* HCOOH* dissociation to CHOH* and O* on the Ru(0001) surface with 1.3 preadsorbed EtCp ligands per nm², surface cell area 1.59 nm²: RPBE//rev-vdW-DF2 (remark: not checked against measurements; an adsorbed state may be short-lived) energy change of the surface reaction, each species adsorbed on its own -0.19 eV
* CH₃CH₂CH₂CH₂* dissociation to CH₃CH₂CHCH₂* + H* at the (110) surface of molybdenum: r2SCAN+rVV10//rev-vdW-DF2 (remark: not checked against measurements) energy change of the surface reaction, each species adsorbed on its own -0.62 eV